First-principles data

Calculations on MgNiGe2O6 (C2/c, #15) with r2SCAN+U and HSE06 yield an ε_s of 8.
With r2SCAN meta-GGA, we obtain for the Nb 3d core level of NbTe2 (R3m, #160) (reference: niobium, in space group 229) an electron binding energy with the Fermi level taken as zero of 203.25 eV, a BE shift of 0.95 eV, a ΔBE (initial-state contribution) of 1.22 eV and a final-state contribution to the core-level shift of -0.27 eV.
Calculations on 2H-SiC (P63mc, #186) (calculated at 600 K) with r2SCAN meta-GGA yield a median mean free path of heat-carrying phonons of 150 nm, a median group velocity v_g of the heat carriers of 7.0 km s⁻¹ and a median lifetime of heat-carrying phonons of 18 ps.
Calculations on MgSnF4 (P-1, #2) with r2SCAN meta-GGA yield an average frequency weighted by the Mg partial VDOS of 338 cm⁻¹, an average frequency weighted by the Sn partial VDOS of 110 cm⁻¹ and an average frequency weighted by the F partial VDOS of 270 cm⁻¹.